Calculated properties

compound  symmetry  observed  functional  result
tetragonal CaMgSi  P4/nmm  -  r2SCAN  crystallographic density Dx 2.197 g cm⁻³; mean nearest-neighbour distance 2.869 Å; lattice constant a 4.381 Å; lattice parameter c 7.281 Å; average distance from the Si site to its 9 nearest neighbors 2.996 Å
ScZn4Al  F-43m  -  r2SCAN  crystallographic density Dx 5.840 g cm⁻³; mean nearest-neighbour distance 2.697 Å; lattice constant a 7.239 Å; average distance from the Zn site to its 6 nearest neighbors 2.559 Å
tetragonal RhAgCu4  P4/mmm  -  r2SCAN  crystallographic density Dx 10.01 g cm⁻³; mean nearest-neighbour distance 2.523 Å; lattice constant a 2.760 Å; lattice parameter c 10.13 Å; average distance from the Ag site to its 12 nearest neighbors 2.728 Å
Sr4OSe3  R-3m  -  r2SCAN  crystallographic density Dx 4.645 g cm⁻³; mean nearest-neighbour distance 2.969 Å; lattice constant a 4.224 Å; lattice parameter c 41.87 Å; average distance from the O site to its 6 nearest neighbors 2.790 Å
chalcopyrite AgAlS2  -  density = 3.94 g/cm³ (chalcopyrite), a = 5.707, c = 10.28 Å (chalcopyrite, 298 K)  r2SCAN  crystallographic density Dx 3.903 g cm⁻³; mean nearest-neighbour distance 2.333 Å; lattice constant a 5.723 Å; lattice parameter c 10.34 Å; average bond length from S to its 4 closest atoms 2.410 Å
rhombohedral Cd4Mg3Se2Te5  R3m  -  r2SCAN  crystallographic density Dx 4.802 g cm⁻³; mean nearest-neighbour distance 2.730 Å; lattice constant a 4.518 Å; lattice parameter c 77.37 Å; average distance from the Cd site to its 4 nearest neighbors 2.787 Å
La3Zn2Ge  P4/mmm  -  r2SCAN  crystallographic density Dx 6.471 g cm⁻³; mean nearest-neighbour distance 3.218 Å; lattice constant a 3.737 Å; lattice parameter c 11.40 Å; average distance from the Ge site to its 8 nearest neighbors 3.243 Å
HfMoTi2Si4  Pm  -  r2SCAN  crystallographic density Dx 6.652 g cm⁻³; mean nearest-neighbour distance 2.486 Å; lattice constant a 5.018 Å; b-axis lattice constant 3.682 Å; lattice parameter c 6.519 Å; β angle of the conventional unit cell 91.13 °
Pt4ZnGa3Ge4  P-43m  -  r2SCAN  crystallographic density Dx 10.56 g cm⁻³; mean nearest-neighbour distance 2.574 Å; lattice constant a 5.959 Å; average distance from the Zn site to its 4 nearest neighbors 2.599 Å
monoclinic Sb3Al2AsN2P2  Cm  -  PBEsol  crystallographic density Dx 4.716 g cm⁻³; mean nearest-neighbour distance 2.149 Å; lattice constant a 24.56 Å; b-axis lattice constant 3.566 Å; lattice parameter c 4.709 Å; β angle of the conventional unit cell 94.19 °
tetragonal Cd5OTe4  I-4m2  -  HSE06  crystallographic density Dx 5.999 g cm⁻³; mean nearest-neighbour distance 2.670 Å; lattice constant a 4.475 Å; lattice parameter c 30.09 Å; average distance from the Te site to its 4 nearest neighbors 2.820 Å
Ga7P2As2Sb3  I-4m2  -  r2SCAN  crystallographic density Dx 5.162 g cm⁻³; mean nearest-neighbour distance 2.486 Å; lattice constant a 4.108 Å; lattice parameter c 40.60 Å; average distance from the Ga site to its 4 nearest neighbors 2.517 Å